Task: estimate the r²SCAN+rVV10 result for a free-standing (011) slab of antipolar orthorhombic (Pbca) Hf0.5Zr0.5O2 with 12 cation layers (hkl relative to a 10.0 Å × 5.2 Å × 5.1 Å cell, alternating Hf and Zr cation planes, unpassivated) (remark: not checked against measurements; the k-mesh can miss a band edge).
Answer: bulk-based electron affinity of the surface with the higher vacuum level 2.45 eV and Eea relative to the bulk conduction-band edge (face with the lower vacuum energy) 2.32 eV